First-principles data

Task: estimate the PBE+D3 result for a (112̄0) slab of wurtzite zinc telluride (8.7 Å film).
Answer: surface energy 0.41 J/m²
In experiments on ZnTe (F-43m), the surface energy is 0.56 J/m² ((110) face, fracture energy, fracture experiments).

Q: What does DFT (PBE) give for the (100) surface of TiPd2Ag [Pmmn] (9.2 Å film)?
A: The vacuum work function is 4.60 eV.